First-principles data

F-loss channel forming Si(CF₃)⁻ in DEA to gaseous Si(CF₃)F
functional: PBE0-D3(BJ)//ωB97X-D3(BJ)
remark: not checked against measurements
0 K thermochemical limit for the reaction: 4.10 eV

Si(100)-2×1:Cl, with a single Cl on every dimer atom, Si2H6 adsorbed, 1.18 nm² cell
functional: transition-state theory on HSE06-D3(BJ)//r2SCAN+rVV10
remark: not checked against measurements; a lower, reacted state exists
common logarithm of k_des in s⁻¹ for the molecularly adsorbed species leaving intact at 150 °C: 12.5
common logarithm of k_des in s⁻¹ for the molecularly adsorbed species leaving intact at 250 °C: 12.9

Ni(CH3CH(CH2)NC(CH3)NCH(CH3)CH3)(iPr-amd) adsorbed on Al/Ni-terminated NiAl(110), iPr-amd: N,N'-diisopropylacetamidinate
functional: r2SCAN+rVV10//rev-vdW-DF2
remark: the same calculation in rev-vdW-DF2 missed its lab check
formation energy referenced to solid Ni and gas-phase CH₄, NH₃ and H₂: 14.12 eV

amorphous HfO2, reaction Hf-O + CH3OH → Hf-OCH3 + H-O of one molecule with one Hf-O bond, at one 1.92 Å bond picked for a low transition state, with the attacked Hf bonded to 7 O, and the leaving O to 2 Hf at an angle of 113° to the bond
functional: r2SCAN on r2SCAN+rVV10 geometries
remark: the same calculation in r2SCAN+rVV10 missed its lab check on reaction energies; a learned potential made the glass; other bonds change too; the search is unsure in glasses with a metal; the molecule falls apart with no barrier; the attacked bond doesn't fully break
reaction energy relative to the gas-phase molecule and the pristine glass (negative = exothermic): 0.20 eV

gaseous SiH3(NSi2H6)⁺, doublet, cation of: trisilylamine (TSA)
functional: ωB97X-D3(BJ)
ZPE: 2.215 eV

In-Ga-O in the amorphous phase (In:Ga at. ratio 1:2), Ga atom (bonded to 4 O at 1.81 to 1.86 Å), defect-free, quenched sample 2
functional: DFT (r2SCAN)
remark: such values missed their lab check; a learned potential made the glass
C_Q (e²qQ/h) of ⁷¹Ga: 11.5 MHz
quadrupolar asymmetry parameter ηQ: 0.39

Ge-Ge bond-breaking attack of OH⁻(aq) on the Ge(GeH₃)F₂-GeH₃ cluster model of germanium, 3 further explicit waters, etchant at 1 mol/L, associative path
functional: r2SCAN-D4/SMD//B3LYP-D4
remark: this method missed its lab check
ΔG(separated reactants → reactant complex) at 25 °C: 34.0 kJ/mol
relative free energy ΔG of the adduct IM1 at 25 °C (separated reactants taken as zero): -41.0 kJ/mol
G_rel of intermediate 2 after bond scission and attachment of a new group to the center (25 °C, reference: separated reactants): 46.6 kJ/mol
free energy of the third activated complex (H transfer) relative to the sum of the individual reactant free energies at 25 °C: 50.5 kJ/mol
relative free energy of the product complex (PC) at 25 °C, with the sum of the isolated reactants set to zero: -52.0 kJ/mol

amorphous InGaZnO4 with 6.9 OH per nm², tetrakis(dimethylamido)hafnium adsorbed on a full inhibitor layer of aniline (bound by aniline + OH* → C6H6N* + H2O; 4.3 per nm²), 1.16 nm² cell
functional: transition-state theory on rev-vdW-DF2//r2SCAN+rVV10
remark: not checked against measurements; one patch of a glass that a learned potential made; the slab has a lower form; with estimated vibrations
common logarithm of k_des in s⁻¹ for the molecularly adsorbed species leaving intact at 150 °C: 12.1